{"compound": "amorphous-phase InGaZnO4", "system": "Ga atom (bonded to 4 O at 1.83 to 1.85 Å), undefected host, quenched structure no. 6", "method": "LAK on r2SCAN geometries", "remark": "such values missed their lab check; a learned potential made the glass", "quadrupole coupling C_Q of ⁷¹Ga [MHz]": 12.5}
{"compound": "the gas-phase dissociative ionization e⁻ + HfCl2(NEtMe) → HfCl(NEtMe) + Cl⁺ + 2 e⁻", "method": "ωB97M-V//ωB97X-D3(BJ)", "remark": "not checked against measurements; the spin-orbit correction may lower a closed shell slightly too much", "thermochemical threshold energy at 0 K [eV]": 18.12}
{"compound": "α-cristobalite SiO2(101) with 4.9 single silanols per nm²", "system": "surface O atom (bonded to H and Si, and to Sn of the adsorbate; donating an H bond to O; 0.3 Å below the adsorbate-free surface's top heavy atom) beside intact adsorbed Sn(OMe)4, coverage 0.61 per nm²", "method": "PBEsol ΔSCF on r2SCAN+rVV10 geometries", "remark": "its lab check passed, but had no case like this", "core-level O 1s binding energy (from the vacuum level of the adsorbate-free surface, calibrated to one measured line) [eV]": 538.65, "core-level O 1s binding-energy shift (relative to the substrate's own line) [eV]": 0.71}
{"compound": "the gas-phase abstraction SiH3CH3 + OH → SiH3CH2 + H2O", "method": "ωB97M-V//ωB97X-D3(BJ)", "reaction enthalpy at 298 K [kJ/mol]": -64.6, "Gibbs energy of reaction at 100 °C and 1 bar [kJ/mol]": -71.8, "Gibbs energy of reaction at 200 °C and 1 bar [kJ/mol]": -73.4, "Gibbs energy of reaction at 300 °C and 1 bar [kJ/mol]": -75.0, "Gibbs energy of reaction at 400 °C and 1 bar [kJ/mol]": -76.5}
{"compound": "the aqueous cleavage of the Si-C bond of Si(OH)3-CH2NH2 (a cluster model of a low-k film, as made or after a plasma) by HF2⁻", "system": "3 further explicit waters, etchant at 1 mol/L, associative path", "method": "ωB97M-V/C-PCM//B3LYP-D4", "remark": "this method missed its lab check", "Gibbs energy of the reactant complex relative to the separated reactants (25 °C) [kJ/mol]": -13.4, "Gibbs energy of the first transition state relative to the separated reactants (Si-F forms, 25 °C) [kJ/mol]": 14.1, "Gibbs energy of the intermediate relative to the separated reactants (adduct, 25 °C) [kJ/mol]": 4.7, "Gibbs energy of the second transition state relative to the separated reactants (Si-C breaks and H transfer, 25 °C) [kJ/mol]": 86.0, "Gibbs energy of the product complex relative to the separated reactants (25 °C) [kJ/mol]": -111.7}
{"compound": "the gas-phase abstraction Ru(CH3)Cp(CO)2 + H → Ru(CH2)Cp(CO)2 + H2", "method": "r2SCAN-D4//ωB97X-D3(BJ)", "remark": "the same calculation in ωB97M-V missed its lab check on transition metals' reaction enthalpies", "reaction enthalpy at 298 K [kJ/mol]": -31.8}
{"compound": "coherently strained Rh on Ta(100)", "system": "3 ML", "method": "r2SCAN+rVV10", "work function [eV]": 4.17, "shortest distance from the first layer to substrate Ta [Å]": 2.67, "Bader charge per atom of the first layer [e]": -0.75, "magnitude of the top layer's Hirshfeld spin moment per atom [μB]": 0.00, "top layer's d-band centre relative to the Fermi level [eV]": -1.59}
{"compound": "wurtzite ZnO with Mg on 16.7% of the cation sites", "system": "(0001) film at +1% biaxial strain, one quasi-random Zn40Mg8O48 cell", "method": "LDA", "remark": "not checked against measurements", "electromechanical coupling kt² [%]": 12.2}
{"compound": "H interstitial in amorphous In-Zn-O (In:Zn = 5:1)", "system": "independent structural model 7 with 174 atoms", "method": "DD-PBE0 + transition-state theory with r2SCAN prefactors", "remark": "a learned potential made the glass; the activation energy is too high, to judge by measurements", "activation energy of the defect's diffusivity (charge +1, 100 to 400 °C) [eV]": 1.07, "log10 of the diffusivity's Arrhenius prefactor in cm²/s (charge +1, 100 to 400 °C)": -2.4}
{"compound": "coherently strained Pt on Au(111)", "method": "r2SCAN+rVV10", "biaxial misfit strain (positive if stretched) (against its own fcc (111)) [%]": 4.5}
{"compound": "amorphous Al2O3 capacitor with TiN(001) electrodes and 5.2 excess O atoms per nm²", "system": "added Al atom (bonded to 5 O at 1.84 to 2.02 Å and 1 N at 2.04 Å; 2.0 Å into the amorphous Al2O3 from the electrode's outer plane) at Al on Ti's site (2.0 Å into the amorphous Al2O3 from the electrode's outer plane) in a stack", "method": "r2SCAN", "remark": "one small model of the interface; the stack has a lower, rebuilt form; includes a wider rearrangement of the stack; atoms move off their sites", "Bader charge of Al (ground state) [e]": 2.59, "gain of electrons on the atom with a core hole (in the bands within about 1 eV of the Fermi level)": 0.00}
{"compound": "H-terminated Ge(111) (one H per surface Ge atom)", "system": "etch step (*Ge)3GeH + H2(g) → (*Ge)2GeH2 + *GeH (H2 breaking the Ge-Ge back bond), lateral cell size: 1.25 nm²", "method": "HSE06-D3(BJ)//r2SCAN+rVV10", "remark": "r2SCAN+rVV10 missed its lab check on barriers", "activation barrier (from the adsorbed state) [eV]": 2.79, "transition-state energy (relative to the separated reactants) [eV]": 2.74, "reverse barrier [eV]": 1.70}